Simulation summary

compound; symmetry; system; theory; result
Ca4MgO5; I4; -; r2SCAN+rVV10; "modulus of rigidity 84 GPa; Young's modulus 205 GPa"
θ-TaN; P-6m2; (11-20) surface; PBEsol; surface energy 3.45 J m-2
SrAcAl; No. 194; (10-12) face; r2SCAN; vacuum work function 2.86 eV
In32P31N; No. 215; (110) face; r2SCAN+rVV10; surface energy 0.85 J m-2
Co5Ni; No. 189; -; r2SCAN+rVV10; E_form 0.01 eV per atom
Fe2Si3; No. 164; dilute Cu impurity; r2SCAN; "copper heat of solution -0.05 eV; enthalpy of dissolution per Cu atom at saturation -0.03 eV; misfit volume of Cu 3.1 Å^3"
Ag8IrV7F48; No. 2; -; HSE06; calculated band gap 1.52 eV
ZrCoSi; No. 62; -; r2SCAN; cell volume per atom 14.8 Å³ per atom